We ran rVV10 on CaHfSi2 [Amm2] and found that its Fermi-level density of states is 0.420 states/eV per atom and its mean Fermi speed is 4.693 10⁵ m/s. As measured, bulk Ga2Se3 (β, Cc) has a band gap of 1.98 eV (300 K, electrical). When the (010) β-gallium(III) selenide surface (18.0 Å thick film) is calculated with HSE06@PBE, the calculated bandgap energy is 2.0 eV. When a 2D sheet of 1T-hafnium disulfide [P-3m1] (4 layers thick) is calculated with PBE+rVV10L, the ionization potential (IP) is 6.4 eV. When the (110) facet of hafnium silicate (HfSiO4) [I41/amd] (11.6 Å thick film) is calculated with r2SCAN+D3(BJ)-ATM, the specific surface energy is 1.7 J m-2. We ran DFT-PBE on the (11-20) Hg2AsI surface [R3m] (8.9 Å thick film) and found that its calculated lowest direct band-gap energy E_dir is 1.332 eV. We ran DFT (r2SCAN) on the (10-10) Be2GaTi3 surface [P-3m1] (11.0 Å thick film) and found that its work function Φ is 3.6 eV. When the (001) Sc2AlAs3 surface [Immm] (11.5 Å thick film) is calculated with DFT (LDA) (remark: doubtful: it includes the strain energy of another functional's geometry), the specific surface energy is 1.4 J m-2. When Ca2HfZrTe6 [P21/c] is calculated with hybrid DFT (HSE06), the calculated bandgap energy is 0.6 eV. We ran DFT-PBEsol on Ge2Bi2Se2Te3 [Cm] and found that its lattice parameter a is 13.27 Å, its lattice parameter b is 5.941 Å, its c-axis lattice parameter is 9.414 Å, its density is 6.931 g/cm³, its mean nearest-neighbor separation is 2.764 Å and its β angle of the conventional unit cell is 134.5 degrees. We ran DFT-PBEsol on a 2D sheet of CdZnCl4 [C2/m] (1 ML) and found that its calculated lowest direct band-gap energy E_dir is 4.002 eV. When the F_O defect (4-fold site) in hexagonal lanthanum oxide [P-3m1] (site fraction 1/18) is calculated with SevenNet-0+D3(BJ) (machine-learned potential), the substitution energy is -0.2 eV. We ran DFT (LDA) on Pb5Se4Te [R-3m] (remark: doubtful: it includes the strain energy of another functional's geometry) and found that its ΔEf is -0.5 eV per atom. We ran HSE06@PBE on the (100) facet of zirconium germanate (ZrGeO4) [I-4m2] (7.7 Å thick film) and found that its calculated lowest direct band-gap energy E_dir is 4.660 eV. We ran DFT-PBE on the (100) facet of scandium aluminate (ScAlO3) [C2/m] (12.5 Å thick film) and found that its calculated lowest direct band-gap energy E_dir is 4.350 eV. We ran DFT-PBEsol on Ga2Al2SbAs3 [R3m] and found that its ΔEf is -0.3 eV per atom. When the (010) monoclinic gallium(III) sulfide surface [Cc] (12.8 Å thick film) is calculated with DFT (LDA), the electron affinity is 4.4 eV. We ran DFT-PBEsol on the (010) Sr3P4 surface [Fdd2] (12.9 Å thick film) and found that its electron affinity is 2.4 eV. As measured, the (110) surface of GaAs (F-43m) has a surface energy of 0.73 J/m² (single crystal, (110) face, indentation bend fracture). When the (110) surface of zinc-blende GaAs [F-43m] (10.0 Å film) is calculated with PBE+D3(BJ) (remark: doubtful: it includes the strain energy of another functional's geometry), the specific surface energy is 0.8 J m-2. When the (010) surface of Cd2SiO4 [Pbam] (9.7 Å film) is calculated with DFT-PBE, the specific surface energy is 1.1 J m-2. When the B_Si defect (site 1 of 3) in SnSi3Ge4 [Cm] (site fraction 1/12) is calculated with DFT (LDA), the density of states N(E) averaged over approximately EF ± 0.4 eV is 0.108 states/eV per atom. Experiment gives CsH (Fm-3m) a band gap of 4.4 eV (at zero pressure). We ran DFT-PBE on the (110) surface of CsCl-type CsH [Pm-3m] (16.3 Å film) and found that its calculated lowest direct band-gap energy E_dir is 2.736 eV. When the Te_Br defect in RbSn2AsBr2 [P-6m2] (site fraction 1/8) is calculated with DFT-PBEsol (remark: doubtful), the substitution energy is 1.5 eV. When the (101) ThBiSe surface [P4/nmm] (11.6 Å thick film) is calculated with DFT (r2SCAN) (remark: doubtful), the density of states N(E) averaged over approximately EF ± 0.2 eV is 0.314 states/eV per atom. When the N_O defect in tetragonal lanthanum vanadate (12.5% N substitution) is calculated with DFT (r2SCAN), the lattice parameter a is 7.511 Å, the c-axis lattice parameter is 6.576 Å, the mean shortest interatomic distance from the doping site is 1.785 Å and the change in cell volume per atom is 1.711 %. When HfZr3O8 [Pmm2] is calculated with DFT (LDA), the lattice parameter a is 3.553 Å, the lattice parameter b is 7.106 Å and the c-axis lattice parameter is 5.105 Å. When B2 ruthenium aluminide is calculated with DFT-PBEsol, the density of states N(E) averaged over approximately EF ± 0.2 eV is 0.807 states/eV per atom and the mean Fermi speed is 5.490 10⁵ m/s. We ran DFT (LDA) on ScZnInO4 [R3m] (remark: doubtful: it includes the strain energy of another functional's geometry) and found that its ΔEf is -2.4 eV per atom. We ran DFT (LDA) on the Sn_Ga defect (next to 1 Ga and 3 Se) in Ga2TeSe [R3m] (site fraction 1/14) and found that its calculated energy of the lowest unoccupied state relative to the highest occupied state is 0.000 eV. We ran DFT-PBE on the (110) CoPt2Ni surface [Pmmm] (8.7 Å thick film) and found that its magnetization M is 0.9 μB/atom. When the (001) surface of MnAu2 [I4/mmm] (17.2 Å film) is calculated with DFT-PBEsol, the mean nearest-neighbor separation is 2.735 Å, the height difference between the highest and lowest nuclei in the film is 15.75 Å and the minimum nearest-neighbour distance is 2.728 Å. When the V_N^{0} defect (next to 2 Si) in HfSi5N8 [I-4] (28 atoms per supercell) is calculated with DFT (r2SCAN), the calculated largest energy gap near the Fermi level is 1.141 eV and the calculated energy of the lowest unoccupied state relative to the highest occupied state is 0.587 eV. When InGa2AlAsN3 [Cm] is calculated with DFT (LDA), the density of states N(E) averaged over approximately EF ± 0.4 eV is 0.083 states/eV per atom.